{"formula": "Y3Cr6Si2", "sg": "I-42m, no. 121", "xc": "DFT (PBE)", "energy of formation [eV/atom]": -0.02}
{"formula": "CdZnSnO4", "sg": "Pmc2_1, no. 26", "xc": "PBE+D3", "remark": "doubtful: it includes the strain energy of another functional's geometry", "energy of formation [eV/atom]": -1.42}
{"formula": "InAl5P6", "sg": "P3m1, no. 156", "xc": "r2SCAN meta-GGA", "remark": "doubtful: it includes the strain energy of another functional's geometry", "energy of formation [eV/atom]": -0.66}
{"formula": "Dy6Y4FeZn3", "sg": "P6_3/mmc, no. 194", "xc": "DFT (PBE)", "energy of formation [eV/atom]": -0.17}
{"formula": "Ge4SSe2Te", "sg": "Pm, no. 6", "xc": "DFT-LDA", "remark": "doubtful: it includes the strain energy of another functional's geometry", "energy of formation [eV/atom]": -0.17}
{"formula": "La2BiAlO6", "sg": "C2/m, no. 12", "xc": "SevenNet-0 (machine-learned potential)", "energy of formation [eV/atom]": -2.72}
{"formula": "Y3AlN4", "sg": "R-3m, no. 166", "xc": "LAK", "remark": "doubtful: it includes the strain energy of another functional's geometry", "energy of formation [eV/atom]": -1.54}
{"formula": "Al5BP6", "sg": "Cm, no. 8", "xc": "DFT-LDA", "remark": "doubtful: it includes the strain energy of another functional's geometry", "energy of formation [eV/atom]": -0.49}